{"formula": "MnCoP6", "sg": "C2/m", "xc": "r2SCAN", "volume [Å3/atom]": 15}